GGA-PBEsol run on interstitial C at the (10 -9 -1 7)/(5 -11 6 7) asymmetric grain boundary (22°) of hcp Ru, site no. 20 of 101 in order of increasing energy from a machine-learning potential, 0.84 solutes per nm² (remark: not checked against measurements) finished: segregation energy relative to the most stable bulk Ru site (negative = bound) = -1.33 eV